Simulation summary

Pb4Sn2S3Te3 in No. 156, Li at the Sn position (LiSn) (next to 3 S and 3 Te), site fraction 1/6 by DFT-HSE06 (remark: doubtful: it includes the strain energy of another functional's geometry) => substitutional energy -1.13 eV
CdHg5Te6 in No. 157 by DFT-PBEsol => mean atomic volume 34.6 A^3/atom